formula & space group & method & result \\
\hline
orthorhombic IrSi & - & r2SCAN & G 95 GPa; modulus of elasticity 251 GPa \\
cubic WCrSrBaO₆ & F4̄3m & r2SCAN & net magnetization 0.20 μB per atom \\